{"compound": "akimotoite (magnesium metasilicate)", "system": "(11-20) face, 9.4 Å film", "method": "PBE+D3", "calculated smallest valence-to-conduction band gap at the same k-point [eV]": 3.733, "experiment": "bulk MgSiO3 (enstatite, Pbca): band gap 8.8 eV (300 K, normal-incidence specular reflectance)"}
{"compound": "hexagonal CuCo(11-20)", "space_group": "No. 187", "system": "3.7 Å film", "method": "optB86b-vdW", "workfunction [eV]": 4.67}
{"compound": "tetragonal NiCoFe", "space_group": "No. 107", "system": "Al_Fe defect, 1 in 9", "method": "GGA-PBE", "a-axis length [angstrom]": 2.494, "c lattice constant [angstrom]": 10.81, "average distance from the impurity site to the 12 nearest atoms [angstrom]": 2.546, "atomic volume change ΔΩ/Ω0 [%]": 0.095}
{"compound": "cubic Al2Hf", "space_group": "No. 227", "system": "Au_Al defect, 25% Au", "method": "r²SCAN", "mean density of states in a window of roughly ±0.4 eV centred on EF [states/eV per atom]": 0.584}
{"compound": "tetragonal ordered CdS0.4Se0.4Te0.2", "space_group": "No. 119", "method": "Stillinger-Weber (force field)", "G_VRH [GPa]": 30.47, "VRH Young's modulus [GPa]": 76.75, "C11 [GPa]": 92.91, "C12 [GPa]": 27.29, "C13 [GPa]": 37.48, "C33 [GPa]": 88.23}
{"compound": "hexagonal FeLiN(11-20)", "space_group": "No. 186", "system": "4.4 Å film", "method": "GGA-PBEsol", "remark": "doubtful", "surface formation energy [J/m²]": 1.91}
{"compound": "cubic AgBa2Sb(110)", "space_group": "No. 225", "system": "5.8 Å film", "method": "PW91", "remark": "doubtful", "workfunction [eV]": 2.63}
{"compound": "trigonal AlCdBaSi2", "space_group": "No. 156", "system": "neutral V_Al defect, 30-atom cell", "method": "GGA-PBE", "mean density of states in a window of roughly ±0.4 eV centred on EF [states/eV per atom]": 0.364}